Simulation summary

We ran r2SCAN meta-GGA on the (100) surface of BaBiS2F (space group P4/nmm, #129) (10.3 Å thin film) and found that its E_vac − E_CBM is 4.36 eV. We ran DFT (PBEsol) on the (110) surface of MgRuCoSi (space group F-43m) (6.2 Å film) and found that its vacuum work function is 4.27 eV. When CoPd2Pt2Ni4 (space group Imm2, #44) is calculated with HSE06 hybrid DFT, the total magnetic moment per atom is 0.82 μB per atom. When TaMoN2 (space group P-3m1, #164) is calculated with mBEEF (remark: doubtful: it includes the strain energy of another functional's geometry), the enthalpy of formation is -0.63 eV/atom. When a neutral vacancy on the Pt sublattice in RuPt (space group R-3m, #166) (Pt-rich limit, 32-atom supercell) is calculated with r2SCAN meta-GGA, the defect formation enthalpy ΔHf is 1.31 eV. We ran HSE06 hybrid DFT on the (100) surface of PdZn3 (space group I4/mmm, #139) (9.4 Å thin film) and found that its vacuum work function is 4.28 eV. We ran SCAN on neutral Sn on the Si site (site 4 of 4) in SnSiGe2 (space group P1, #1) (supercell size: 32 atoms, reference: pure elements) (remark: doubtful: it includes the strain energy of another functional's geometry) and found that its defect formation enthalpy ΔHf is 0.10 eV. We ran DFT-LDA on Si at the Al position in In2GaAlAs4 (space group P3m1, #156) (1/4 substitution) (remark: doubtful: it includes the strain energy of another functional's geometry) and found that its energy of substitution is 1.47 eV. We ran optPBE-vdW on the (11-20) surface of KOsF6 (space group R-3, #148) (11.3 Å thin film) and found that its E_vac − E_CBM is 6.43 eV. When Pd3Ni7 (space group P-6m2, #187) is calculated with AM05, the DOS within ~0.4 eV of EF is 1.665 states/eV per atom, the electron spin polarization in an energy window around EF is -59.11 % and the maximum local spin moment is 0.749 Bohr magnetons. When CdSn5TeS5 (space group Cm, #8) is calculated with DFT (PBEsol), the enthalpy of formation is -0.41 eV/atom. When Cs2PdTe2 (space group Immm, #71) is calculated with PET-OMAD-S (machine-learned potential) (remark: without LO-TO splitting), the highest Γ-point phonon frequency is 198 cm^-1.